Within optB88-vdW, Ag₂SSeTe₂Y₂ [Cm] (remark: doubtful: it includes the strain energy of another functional's geometry) is found to have an energy of mixing from YAgSeTe and YAgSTe in the R-3m structure of 9.214 meV/atom.